{"compound": "AgF6PdRb2", "space_group": "I4/mmm, tetragonal", "system": "neutral interstitial Rb (Rb_i), periodic cell with 30 atoms", "method": "HSE06", "density of states within about 0.4 eV of the Fermi energy [states/eV per atom]": 0.096}
{"compound": "SrLa3Au4", "space_group": "P4/mmm", "method": "AM05", "density of states within about 0.4 eV of the Fermi energy [states/eV per atom]": 0.812}
{"compound": "Au3Ba2Si", "space_group": "Pmm2, orthorhombic", "system": "neutral C interstitial (C_i), periodic cell with 24 atoms", "method": "r2SCAN+SOC", "density of states within about 0.4 eV of the Fermi energy [states/eV per atom]": 0.453}
{"compound": "CN3Nb8", "space_group": "P-3m1, trigonal", "system": "neutral C-on-N antisite (C_N) (site 2 of 2), periodic cell with 48 atoms", "method": "PBEsol", "density of states within about 0.4 eV of the Fermi energy [states/eV per atom]": 0.412}
{"compound": "Ag3Ga3Mg", "space_group": "R-3, rhombohedral", "system": "neutral Mg vacancy (V_Mg), periodic cell with 28 atoms", "method": "r2SCAN", "density of states within about 0.4 eV of the Fermi energy [states/eV per atom]": 0.262}
{"compound": "LaMg4Zn", "space_group": "Pmma, orthorhombic", "system": "neutral Zn vacancy (V_Zn), periodic cell with 24 atoms", "method": "OFR2", "density of states within about 0.4 eV of the Fermi energy [states/eV per atom]": 0.629}
{"compound": "Al3Pd4Ti", "space_group": "R-3m, rhombohedral", "system": "neutral Al-on-Ti antisite (Al_Ti), periodic cell with 32 atoms", "method": "PBEsol", "density of states within about 0.4 eV of the Fermi energy [states/eV per atom]": 0.511}
{"compound": "HfNSnZr", "space_group": "P-6m2, hexagonal", "method": "PBEsol", "density of states within about 0.4 eV of the Fermi energy [states/eV per atom]": 0.436}
{"compound": "Ta6Re6S23Cl", "space_group": "P1", "method": "rVV10", "density of states within about 0.4 eV of the Fermi energy [states/eV per atom]": 0.291}
{"compound": "Au10SrZn2", "space_group": "P-1, triclinic", "system": "neutral Zn-on-Au antisite (Zn_Au) (14-fold site), periodic cell with 26 atoms", "method": "HSE06", "density of states within about 0.4 eV of the Fermi energy [states/eV per atom]": 0.244}
{"compound": "Ag5Ca2Zn5", "space_group": "Pmmm, orthorhombic", "system": "neutral Ca vacancy (V_Ca) (next to 6 Ag and 12 Zn), periodic cell with 24 atoms", "method": "LDA", "density of states within about 0.4 eV of the Fermi energy [states/eV per atom]": 0.421}
{"compound": "Al4Ni2PtRu", "space_group": "P4/mmm, tetragonal", "method": "HSE06", "density of states within about 0.4 eV of the Fermi energy [states/eV per atom]": 0.276}
{"compound": "h-Fe3O4", "space_group": "Cmcm, orthorhombic", "system": "As atom occupying an O lattice site (As_O) (site 2 of 3), site fraction 1/24", "method": "PBEsol", "remark": "doubtful: the cells may differ in a second way, such as a distortion that only some of them made, so their differences needn't come from the stated change", "density of states within about 0.4 eV of the Fermi energy [states/eV per atom]": 0.602, "spin polarization around the Fermi energy [%]": 3.41, "total spin magnetic moment of the cell [μ_B]": 1.444}
{"compound": "Sc2Ni6B", "space_group": "Fm-3m", "system": "C substituting for B, 1 in 4", "method": "r2SCAN+SOC", "remark": "doubtful: the average over energy may be far from the value at the Fermi level itself, and can even change the other way", "density of states within about 0.4 eV of the Fermi energy [states/eV per atom]": 0.464}
{"compound": "ScZn2Ga", "space_group": "P4/mmm", "system": "Ge substituting for Ga, 25% Ge", "method": "HSE12s", "density of states within about 0.4 eV of the Fermi energy [states/eV per atom]": 0.372}
{"compound": "Au2Ca", "space_group": "Imma, orthorhombic", "system": "neutral H interstitial (H_i), periodic cell with 24 atoms", "method": "BEEF-vdW", "density of states within about 0.4 eV of the Fermi energy [states/eV per atom]": 0.327}
{"compound": "Os2Si2U", "space_group": "Fmmm, orthorhombic", "system": "Bi atom occupying a Si lattice site (Bi_Si), site fraction 1/16", "method": "OFR2", "density of states within about 0.4 eV of the Fermi energy [states/eV per atom]": 0.731, "spin polarization around the Fermi energy [%]": 1.86, "total spin magnetic moment of the cell [μ_B]": 0.246, "maximum local spin moment [μ_B]": 1.993}
{"compound": "Au5La", "space_group": "P6/mmm, hexagonal", "system": "Zn atom occupying an Au lattice site (Zn_Au) (6-fold site), x_Zn = 10%", "method": "r2SCAN", "density of states within about 0.4 eV of the Fermi energy [states/eV per atom]": 0.552}
{"compound": "FeNb2Pd", "space_group": "P4/mmm, tetragonal", "method": "PBEsol", "density of states within about 0.4 eV of the Fermi energy [states/eV per atom]": 0.907}
{"compound": "Ag6SnZn6", "space_group": "C2/m, monoclinic", "system": "neutral Zn vacancy (V_Zn) (site 2 of 3), periodic cell with 26 atoms", "method": "PBEsol", "density of states within about 0.4 eV of the Fermi energy [states/eV per atom]": 0.299}
{"compound": "Ti2ZnN", "space_group": "P63/mmc", "method": "r2SCAN+SOC", "density of states within about 0.4 eV of the Fermi energy [states/eV per atom]": 0.491}
{"compound": "BPd2", "space_group": "Pnnm, orthorhombic", "method": "HSE06", "density of states within about 0.4 eV of the Fermi energy [states/eV per atom]": 0.208}
{"compound": "La5Pt2", "space_group": "C2/c, monoclinic", "method": "WC", "density of states within about 0.4 eV of the Fermi energy [states/eV per atom]": 1.201}
{"compound": "Co8NbTi3", "space_group": "Cm, monoclinic", "system": "Ag atom occupying a Ti lattice site (Ag_Ti) (next to 12 Co and 4 Ti), site fraction 1/9", "method": "r2SCAN+SOC", "density of states within about 0.4 eV of the Fermi energy [states/eV per atom]": 1.317}
{"compound": "Hf10In3Sb3", "space_group": "P-62m", "method": "r2SCAN+rVV10", "density of states within about 0.4 eV of the Fermi energy [states/eV per atom]": 0.569}
{"compound": "L12 Ir3V", "method": "r2SCAN+SOC", "density of states within about 0.4 eV of the Fermi energy [states/eV per atom]": 0.606}
{"compound": "Sc2Ir3RuAs4", "space_group": "C222", "method": "r2SCAN", "density of states within about 0.4 eV of the Fermi energy [states/eV per atom]": 0.495}
{"compound": "Co3Cu4Ni3", "space_group": "P3m1, trigonal", "method": "r2SCAN+rVV10", "density of states within about 0.4 eV of the Fermi energy [states/eV per atom]": 0.702, "spin polarization around the Fermi energy [%]": -54.41, "maximum local spin moment [μ_B]": 1.975}
{"compound": "cubic Laves phase Co2Ti", "method": "optB86b-vdW", "density of states within about 0.4 eV of the Fermi energy [states/eV per atom]": 1.420}
{"compound": "Ca2Ir3NiGe4", "space_group": "C222", "method": "AM05", "density of states within about 0.4 eV of the Fermi energy [states/eV per atom]": 0.552}
{"compound": "Nb8V", "space_group": "I4/mmm, tetragonal", "system": "neutral Nb vacancy (Vac_Nb) (8-fold site), periodic cell with 27 atoms", "method": "OFR2", "density of states within about 0.4 eV of the Fermi energy [states/eV per atom]": 1.367}
{"compound": "NTiZr", "space_group": "Pmmn, orthorhombic", "system": "P atom occupying a N lattice site (P_N), site fraction 1/8", "method": "MS-B86bl", "density of states within about 0.4 eV of the Fermi energy [states/eV per atom]": 0.657}